Shear displacement of 1/2[1-10] across the (111) slip plane in cubic cadmium telluride in F-43m (shuffle set, εxx = εyy = +2% with x and y in the slip plane) was studied in PBEsol on r2SCAN geometries (remark: not checked against measurements), where its unstable stacking fault energy (also relaxed sideways) equals 418 mJ/m².

Within harmonic transition-state theory on rev-vdW-DF2, the elementary step cyclo[C(C(CH₃)₂)CHCHC(CH₂)CHCH]* -> cyclo[C(C(CH₂)(CH₃))CHCHC(CH₂)CHCH]* + H* on the Ru(0001) surface (remark: this method missed its lab check on barriers) is found to have a log10 of the forward rate constant in s⁻¹ (200 °C) of 9.0, a log10 of the forward rate constant in s⁻¹ (300 °C) of 9.7, a log10 of the forward rate constant in s⁻¹ (400 °C) of 10.3, a log10 of the backward rate constant in s⁻¹ (300 °C, per site at unit coverages) of 4.4 and a log10 of the reaction probability per collision from the gas (300 °C) of 0.0.

Within ωB97M-V/SMD//B3LYP-D4 with no outer waters, [Hf(C₆H₄O₂)(OH)₃(H₂O)]- in aqueous media (distorted octahedral, singlet, ligand bound by 2 phenolic O; ligand, in any protonation state: catecholate) is found to have an intrinsic atomic orbital charge on Hf of 1.68 e, an intrinsic atomic orbital charge on the catecholate ligand of -1.29 e, a mean intrinsic atomic orbital charge per hydroxide ligand of -0.52 e, an intrinsic atomic orbital charge on the water ligand of 0.16 e and an intrinsic atomic orbital charge on the most positive H of 0.433 e.

Within rev-vdW-DF2, an adlayer of dmbd on Ru/Si-terminated CsCl-type RuSi(110) (0.97 nm² cell, dmbd: 2,3-dimethylbutadiene) is found to have a work function (1.0 per nm²) of 4.18 eV, a mean Bader charge per adsorbate (1.0 per nm²) of -0.22 e, a work function (2.1 per nm²) of 3.99 eV, a mean Bader charge per adsorbate (2.1 per nm²) of -0.54 e, a work function (3.1 per nm²) of 3.93 eV and a mean Bader charge per adsorbate (3.1 per nm²) of -0.50 e.